Computed values

- 4H-carborundum, S-on-C substitution next to a vacancy on the Si sublattice, 4H host, Si-sublattice h site and C-sublattice k site, +1 charge state, spin-3/2, near-Cs symmetry: DD-PBE0 on HSE06 geometries (remark: such values missed their lab check; a state with opposed spins is lower; the ground state is unsure; not corrected for spin contamination; values under 150 MHz may be the supercell's) zero-field splitting D (spin-spin part only) 1114 MHz, size of the zero-field splitting E (spin-spin part only) 3 MHz
- aluminium nitride (AlN), C-on-N substitution next to a Mg-on-Al substitution, defect charge 0, total spin 1, approximate point group Cs: r²SCAN on HSE06 geometries (remark: such values missed their lab check; the ground state is unsure; not corrected for spin contamination) zero-field splitting D (spin-spin part only) 16511 MHz, size of the zero-field splitting E (spin-spin part only) 201 MHz